Task: estimate the optB88-vdW//rev-vdW-DF2 result for the reaction TaF3* → TaF2* + F* on Si-terminated TaSi2(10-12) (remark: this method puts whole depositions too far uphill).
Answer: reaction energy (each species adsorbed separately) -0.13 eV

Q: What does RPBE//r2SCAN+rVV10 give for the reaction ethanedithiol → C2H5S2* + H* (by S-H scission, with the H going to the surface's N; ethanedithiol = 1,2-ethanedithiol) on clean (100)-oriented TiN surface (simulation cell cross-section 1.16 nm²) (remark: not checked against measurements)?
A: The reaction energy (from the separated reactants to the adsorbed products) is -0.14 eV.

Task: estimate the r2SCAN+rVV10 result for the etch step *HfF2 + HF(g) → *HfF2-F + H (on 1 O) (HF splitting its H-F bond) on fluorinated monoclinic HfO2(001), with 7.6 bridging F per nm² (1.06 nm^2 surface supercell) (remark: not checked against measurements; the surface is metastable, as it has a lower form).
Answer: reaction energy (from the separated reactants to the product) -1.67 eV

Task: estimate the rev-vdW-DF2 result for the dissociation step NH(a) → H(a) + N(a) on the C49-TiSi$_{2}$(021) slab terminated by Si (bulk cell a < c < b) (remark: not checked against measurements).
Answer: reaction energy (each species adsorbed separately) -0.05 eV

Q: What does ωB97M-V//r2SCAN+rVV10 give for the reaction BH2* + H* → BH* + H2(g) (elimination from an adsorbed fragment; the group's H leaves with the other site's H) at the two atoms of one dimer (Ge-BH2 and Ge-H) on otherwise hydrogen-covered silicon (001)-(2×1) surface (periodic surface cell, 2.36 nm²) (remark: not checked against measurements; other bonds change too; the initial surface has a lower form; the surface rearranged as it relaxed)?
A: The reaction energy (to the separated products) is 1.55 eV and the reaction energy (to the adsorbed products, before desorption) is 1.52 eV.

Q: What does RPBE//rev-vdW-DF2 give for the reaction CH2CH2I* → CH2CHI* + H* on Ir(111) (remark: not checked against measurements)?
A: The reaction energy (each species adsorbed separately) is 0.19 eV.

Task: estimate the r2SCAN+rVV10//rev-vdW-DF2 result for decomposition of P2* to 2 P* on Si-terminated CoSi$_{2}$(111) (remark: not checked against measurements).
Answer: reaction energy (each species adsorbed separately) 0.35 eV

Q: What does RPBE//rev-vdW-DF2 give for SiCl$_{3}$F* -> SiCl$_{3}$* + F* on δ-Ni$_{2}$Si(100) with Ni termination, in the b < a < c setting (remark: not checked against measurements)?
A: The reaction energy (each species adsorbed separately) is -0.29 eV.

Task: estimate the optB88-vdW//rev-vdW-DF2 result for the reaction MoI3* → MoI2* + I* on Mo/Si-terminated tetragonal MoSi2(110) (remark: this method puts whole depositions too far uphill).
Answer: reaction energy (each species adsorbed separately) 0.26 eV

Task: estimate the RPBE//rev-vdW-DF2 result for the reaction CHOH* → HCO* + H* on Rh(211) (remark: not checked against measurements).
Answer: reaction energy (each species adsorbed separately) 0.07 eV

Task: estimate the optB88-vdW//r2SCAN+rVV10 result for the reaction Mo(CO)6 → Mo(CO)5* + CO* at a full inhibitor layer of 2,2,6,6-tetramethyl-3,5-heptanedione (enol) (bound by Hthd → C11H19O2* + ½ H2; 1.3 per nm²), less one molecule per cell, on bare W(110) (1.48 nm² cell) (remark: not checked against measurements).
Answer: reaction energy (from the separated reactants to the adsorbed products) -4.93 eV

Q: What does r2SCAN+rVV10 give for the etch step *NiF + *F → NiF2(g) (the Ni is an adatom, and takes F from the terrace) on NiAl(110) with 4.3 fluorine atoms per square nanometre on the terrace (0.92 nm^2 surface supercell) (remark: not checked against measurements)?
A: The reaction energy (to the adsorbed products, before desorption) is -0.10 eV and the reaction energy (to the adsorbed product in its lowest form found) is -0.34 eV.